Computed values

- Sr- and Mo-codoped o-HfO2 (Pca2₁), Sr at 3.12% and Mo at 3.12% of the cation sublattice, relaxed lattice parameters and positions (zero stress), one Hf30SrMoO64 SQS, no configurational averaging: r2SCAN+rVV10 effective CN of Sr 6.8, mean bond length at Sr sites 2.376 Å, effective CN of Hf 6.7, mean bond length at Hf sites 2.129 Å, effective CN of Mo 6.0, mean bond length at Mo sites 1.964 Å
- Hf0.5Zr0.5O2 + 6.25 at.% Sr (cation basis), orthorhombic Pbca, antipolar, with 3.12% of O sites empty to balance the dopant charge, -2% biaxial strain relative to the polar phase's (111) plane, lowest-energy orientation for this phase, one Hf15Zr15Sr2O62 SQS cell: r2SCAN+rVV10 effective CN of Sr 6.2, mean bond length at Sr sites 2.464 Å, effective CN of Hf 6.6, mean bond length at Hf sites 2.112 Å, effective CN of Zr 6.5, mean bond length at Zr sites 2.130 Å